DFT results

* aluminum acetylacetonate species Al(acac)(CH3)2 on Ru(10-11), acac: acetylacetonate: detailed balance with unit sticking on rev-vdW-DF2 (remark: this method missed its lab check on binding energies) log10 of the desorption rate constant in s⁻¹ (200 °C) -11.7, log10 of the desorption rate constant in s⁻¹ (300 °C) -5.9, log10 of the desorption rate constant in s⁻¹ (400 °C) -1.9
* Mo(N(CH3)2)4 adsorbed on Mo(111): detailed balance with unit sticking on optB88-vdW//rev-vdW-DF2 (remark: the same calculation in rev-vdW-DF2 missed its lab check on binding energies) log10 of the desorption rate constant in s⁻¹ (200 °C) -16.0, log10 of the desorption rate constant in s⁻¹ (300 °C) -9.5, log10 of the desorption rate constant in s⁻¹ (400 °C) -4.9
* Si-terminated hexagonal MoSi2(10-11) with adsorbed MoOCl4: detailed balance with unit sticking on optB88-vdW//rev-vdW-DF2 (remark: the same calculation in rev-vdW-DF2 missed its lab check on binding energies) log10 of the desorption rate constant in s⁻¹ (200 °C) -15.7, log10 of the desorption rate constant in s⁻¹ (300 °C) -9.8, log10 of the desorption rate constant in s⁻¹ (400 °C) -5.7
* adsorbed SiHCl3 on Si–Ti-terminated C54-TiSi2(131) (lattice constants ordered a < b < c): detailed balance with unit sticking on rev-vdW-DF2 (remark: this method missed its lab check on binding energies) log10 of the desorption rate constant in s⁻¹ (200 °C) 6.6, log10 of the desorption rate constant in s⁻¹ (300 °C) 8.2, log10 of the desorption rate constant in s⁻¹ (400 °C) 9.3